Simulation summary

tetragonal ZnRuHf2 in P4/mmm, No. 123 / r2SCAN meta-GGA / spectral reflectance R(λ) at 450 nm 51 % / spectral reflectance R(λ) at 550 nm 53 % / spectral reflectance R(λ) at 633 nm 54 % / spectral reflectance R(λ) at 650 nm 54 %
tetragonal Rh7ScCa2As3 in I-4m2, No. 119 / r2SCAN meta-GGA / spectral reflectance R(λ) at 450 nm 54 % / spectral reflectance R(λ) at 550 nm 52 % / spectral reflectance R(λ) at 633 nm 59 % / spectral reflectance R(λ) at 650 nm 59 %
trigonal Al6ZnCu10 in P-31m, No. 162 / r2SCAN meta-GGA / spectral reflectance R(λ) at 450 nm 62 % / spectral reflectance R(λ) at 550 nm 60 % / spectral reflectance R(λ) at 633 nm 56 % / spectral reflectance R(λ) at 650 nm 57 %
tetragonal Ga2ZnNi3 in P4/mmm, No. 123 / r2SCAN meta-GGA / spectral reflectance R(λ) at 450 nm 38 % / spectral reflectance R(λ) at 550 nm 43 % / spectral reflectance R(λ) at 633 nm 50 % / spectral reflectance R(λ) at 650 nm 52 %
orthorhombic InAu6Mg5 in Immm, No. 71 / r2SCAN meta-GGA / spectral reflectance R(λ) at 450 nm 86 % / spectral reflectance R(λ) at 550 nm 86 % / spectral reflectance R(λ) at 633 nm 85 % / spectral reflectance R(λ) at 650 nm 85 %
Hf2MoAl3 in R-3m / r2SCAN meta-GGA / spectral reflectance R(λ) at 450 nm 49 % / spectral reflectance R(λ) at 550 nm 49 % / spectral reflectance R(λ) at 633 nm 53 % / spectral reflectance R(λ) at 650 nm 53 %
monoclinic AuY4TeSe2 in P2/m, No. 10 / r²SCAN+rVV10 / spectral reflectance R(λ) at 450 nm 28 % / spectral reflectance R(λ) at 550 nm 36 % / spectral reflectance R(λ) at 633 nm 40 % / spectral reflectance R(λ) at 650 nm 40 %
hexagonal Zn3CuMg2 in P63/mmc, No. 194 / r2SCAN meta-GGA / spectral reflectance R(λ) at 450 nm 74 % / spectral reflectance R(λ) at 550 nm 75 % / spectral reflectance R(λ) at 633 nm 74 % / spectral reflectance R(λ) at 650 nm 75 %
rhombohedral PtCo3Sc2 in R-3m, No. 166 / r2SCAN meta-GGA / spectral reflectance R(λ) at 450 nm 54 % / spectral reflectance R(λ) at 550 nm 59 % / spectral reflectance R(λ) at 633 nm 63 % / spectral reflectance R(λ) at 650 nm 63 %
PdAu2Zn6 in Immm / r2SCAN meta-GGA / spectral reflectance R(λ) at 450 nm 66 % / spectral reflectance R(λ) at 550 nm 79 % / spectral reflectance R(λ) at 633 nm 82 % / spectral reflectance R(λ) at 650 nm 83 %
Pd6Sb2As in P-62m / r2SCAN meta-GGA / spectral reflectance R(λ) at 450 nm 44 % / spectral reflectance R(λ) at 550 nm 56 % / spectral reflectance R(λ) at 633 nm 59 % / spectral reflectance R(λ) at 650 nm 59 %
1T-niobium diselenide / r²SCAN+rVV10 / spectral reflectance R(λ) at 450 nm 23 % / spectral reflectance R(λ) at 550 nm 30 % / spectral reflectance R(λ) at 633 nm 42 % / spectral reflectance R(λ) at 650 nm 44 %
orthorhombic Pd3Zr2 in Cmcm, No. 63 / r2SCAN meta-GGA / spectral reflectance R(λ) at 450 nm 39 % / spectral reflectance R(λ) at 550 nm 36 % / spectral reflectance R(λ) at 633 nm 42 % / spectral reflectance R(λ) at 650 nm 42 %
RuIrZnGe in F-43m / r2SCAN meta-GGA / spectral reflectance R(λ) at 450 nm 47 % / spectral reflectance R(λ) at 550 nm 45 % / spectral reflectance R(λ) at 633 nm 40 % / spectral reflectance R(λ) at 650 nm 39 %
monoclinic CuPtSb4 in P21/c, No. 14 / r2SCAN meta-GGA / spectral reflectance R(λ) at 450 nm 62 % / spectral reflectance R(λ) at 550 nm 59 % / spectral reflectance R(λ) at 633 nm 61 % / spectral reflectance R(λ) at 650 nm 61 %
tetragonal Au2YSb in I4/mmm, No. 139 / r2SCAN meta-GGA / spectral reflectance R(λ) at 450 nm 56 % / spectral reflectance R(λ) at 550 nm 59 % / spectral reflectance R(λ) at 633 nm 62 % / spectral reflectance R(λ) at 650 nm 62 %
orthorhombic AlAuNb4 in Cmmm, No. 65 / r2SCAN meta-GGA / spectral reflectance R(λ) at 450 nm 52 % / spectral reflectance R(λ) at 550 nm 54 % / spectral reflectance R(λ) at 633 nm 60 % / spectral reflectance R(λ) at 650 nm 61 %
La3Rh3Sn in Cmcm / r2SCAN meta-GGA / spectral reflectance R(λ) at 450 nm 49 % / spectral reflectance R(λ) at 550 nm 49 % / spectral reflectance R(λ) at 633 nm 50 % / spectral reflectance R(λ) at 650 nm 50 %
tetragonal AgLa3N3 in P4/mmm, No. 123 / r2SCAN meta-GGA / spectral reflectance R(λ) at 450 nm 26 % / spectral reflectance R(λ) at 550 nm 22 % / spectral reflectance R(λ) at 633 nm 22 % / spectral reflectance R(λ) at 650 nm 22 %
orthorhombic Cu5PdSc6 in Cmmm, No. 65 / r2SCAN meta-GGA / spectral reflectance R(λ) at 450 nm 27 % / spectral reflectance R(λ) at 550 nm 39 % / spectral reflectance R(λ) at 633 nm 52 % / spectral reflectance R(λ) at 650 nm 54 %
Y2MnRuSi2 in P-4m2 / r2SCAN meta-GGA / spectral reflectance R(λ) at 450 nm 42 % / spectral reflectance R(λ) at 550 nm 46 % / spectral reflectance R(λ) at 633 nm 52 % / spectral reflectance R(λ) at 650 nm 54 %
tetragonal IrRh2Co in I-4m2, No. 119 / r2SCAN meta-GGA / spectral reflectance R(λ) at 450 nm 75 % / spectral reflectance R(λ) at 550 nm 77 % / spectral reflectance R(λ) at 633 nm 77 % / spectral reflectance R(λ) at 650 nm 76 %
ScMg2Au in Cmcm / r2SCAN meta-GGA / spectral reflectance R(λ) at 450 nm 52 % / spectral reflectance R(λ) at 550 nm 66 % / spectral reflectance R(λ) at 633 nm 67 % / spectral reflectance R(λ) at 650 nm 68 %
La5NiGa2 in Pbam / r2SCAN meta-GGA / spectral reflectance R(λ) at 450 nm 56 % / spectral reflectance R(λ) at 550 nm 59 % / spectral reflectance R(λ) at 633 nm 58 % / spectral reflectance R(λ) at 650 nm 58 %
hexagonal Sn3Y10Sb3 in P-62m, No. 189 / r2SCAN meta-GGA / spectral reflectance R(λ) at 450 nm 43 % / spectral reflectance R(λ) at 550 nm 40 % / spectral reflectance R(λ) at 633 nm 47 % / spectral reflectance R(λ) at 650 nm 47 %
Mg2RuSi2 in C2/m / r2SCAN meta-GGA / spectral reflectance R(λ) at 450 nm 46 % / spectral reflectance R(λ) at 550 nm 45 % / spectral reflectance R(λ) at 633 nm 47 % / spectral reflectance R(λ) at 650 nm 47 %
tetragonal In5PdSr in P4/mmm, No. 123 / r2SCAN meta-GGA / spectral reflectance R(λ) at 450 nm 71 % / spectral reflectance R(λ) at 550 nm 72 % / spectral reflectance R(λ) at 633 nm 75 % / spectral reflectance R(λ) at 650 nm 75 %
orthorhombic CuIr5Ti6 in Cmmm, No. 65 / r2SCAN meta-GGA / spectral reflectance R(λ) at 450 nm 49 % / spectral reflectance R(λ) at 550 nm 49 % / spectral reflectance R(λ) at 633 nm 53 % / spectral reflectance R(λ) at 650 nm 54 %
cubic perovskite AuCsCl3 / r²SCAN+rVV10 / spectral reflectance R(λ) at 450 nm 5 % / spectral reflectance R(λ) at 550 nm 3 % / spectral reflectance R(λ) at 633 nm 41 % / spectral reflectance R(λ) at 650 nm 52 %
SrScZn4 in P6/mmm / r2SCAN meta-GGA / spectral reflectance R(λ) at 450 nm 46 % / spectral reflectance R(λ) at 550 nm 46 % / spectral reflectance R(λ) at 633 nm 58 % / spectral reflectance R(λ) at 650 nm 60 %
orthorhombic ZnIrLa2 in Amm2, No. 38 / r2SCAN meta-GGA / spectral reflectance R(λ) at 450 nm 48 % / spectral reflectance R(λ) at 550 nm 51 % / spectral reflectance R(λ) at 633 nm 51 % / spectral reflectance R(λ) at 650 nm 51 %
LaCr2C2 in Fddd / r2SCAN meta-GGA / spectral reflectance R(λ) at 450 nm 41 % / spectral reflectance R(λ) at 550 nm 46 % / spectral reflectance R(λ) at 633 nm 49 % / spectral reflectance R(λ) at 650 nm 49 %